r²SCAN+D3(BJ)-ATM+SOC gives AuCu7Sn8 (P-3m1) a density of states within about 0.4 eV of the Fermi energy of 0.314 states/eV per atom.

LDA gives Ge2Se10Sn3 (P-3m1) a density of states within about 0.4 eV of the Fermi energy of 0.342 states/eV per atom.

HSE06 gives Ga5MnZr (P4/mmm) a density of states within about 0.4 eV of the Fermi energy of 0.309 states/eV per atom, a spin polarisation near the Fermi level of -7.12 % and a highest spin magnetic moment among all atomic sites of 3.066 Bohr magnetons.

HSE06 predicts that MgAg2SnSe4 (I-42m) has a theoretical highest occupied to lowest unoccupied eigenvalue gap of 1.024 eV.

r2SCAN predicts that GeNi6Zn (P4/mmm) (remark: doubtful: it includes the strain energy of another functional's geometry) has a ΔE_mix vs. Pm-3m Ni3Ge and Pm-3m Ni3Zn of -0.705 meV atom⁻¹.

HSE06 gives a neutral vacant Cd site (VCd) (next to 2 S and 4 Se) in Cd2SSe (P-1) (supercell of 36 atoms) a theoretical maximum bandgap in the neighbourhood of the Fermi energy of 0.975 eV and a theoretical highest occupied to lowest unoccupied eigenvalue gap of 0.000 eV.

r2SCAN predicts that the AgAlCu (100) surface (P2_1/m) (8.2-Å-thick slab) has a vacuum work function of 4.16 eV.

r2SCAN predicts that the Hf2SiZn (110) surface (P2_1/m) (8.9-Å-thick slab) has a density of states within about 0.2 eV of the Fermi energy of 0.644 states/eV per atom.